DFT results

Crystal	Space group	Theory	Hole conductivity effective mass (directional harmonic mean) [m_e]
GaAlAsSb	P3m1, No. 156	LDA	0.139